| compound | symmetry | case | functional | remark | harmonic mean of the directional hole effective masses [m_e] |
|---|---|---|---|---|---|
| PdPtSe2O6 | P-1 | - | mBEEF | - | 2.502 |
| monoclinic Li2H8AsPC2O6 | P2_1 | - | DFT (PBEsol) | - | 4.936 |
| monoclinic SSe3Si2 | C2/m | - | BEEF-vdW | doubtful | 2.312 |
| LiLaO2 | P4/nmm | - | DFT (PBEsol) | doubtful | 1.827 |
| monoclinic Al2GeMgO6 | C2/c | - | DFT (LDA) | - | 1.501 |
| monoclinic I3RbZn | C2/m | - | DFT (r2SCAN) | - | 0.930 |
| melilite-type CdGe2OS6Sr2 | - | - | DFT (r2SCAN) | doubtful | 1.344 |
| monoclinic Al2MgTe4 | C2 | - | DFT (r2SCAN) | - | 0.434 |
| monoclinic Nb2O5 | C2/m | - | PBEsol+SOC | doubtful: a label or description may not fit the structure that was computed | 1.177 |
| monoclinic Br2ClRb | Cm | - | DFT (PBEsol) | doubtful | 2.169 |
| La2SeSO2 | Cmc21 | - | DFT (r2SCAN) | doubtful | 0.732 |
| tetragonal GeK2MgS4 | I-42m | - | DFT (PBEsol) | doubtful | 1.013 |
| rhombohedral STeW | R3m | sheet, 1 layer thick | PBEsol+D3(BJ)+SOC | - | 2.824 |
| monoclinic AgHgRbSe2 | C2/m | - | r2SCAN+D4 | - | 0.602 |
| triclinic Pt2S5Se3Te2 | P1 | - | r2SCAN+rVV10 | doubtful: the gap is so narrow that the bands may be inverted | 0.689 |
| orthorhombic SSeZr | Pmn2_1 | sheet, 2 layers thick | r2SCAN+D3(BJ) | - | 0.236 |
| rhombohedral SSe3TeZn5 | R3m | - | PBEsol+D3(BJ) | - | 0.261 |
| tetragonal AgAlHg2Se4 | I-42m | - | DFT (r2SCAN) | - | 0.221 |
| WMoO6 | Pm | - | HSEsol | doubtful | 1.609 |
| CsClF | I4/mmm | - | HISS | doubtful | 5.292 |
| triclinic Ga2S5Te | P1 | - | mBJ | doubtful | 2.039 |
| HgZn2S2Se | R3m | - | DFT (r2SCAN) | - | 0.258 |
| W3Mo2S5Se5 | Cm | sheet, 1 layer | rVV10 | - | 0.523 |
| monoclinic HfO8Ti2Zr | P2 | - | DFT (r2SCAN) | - | 1.771 |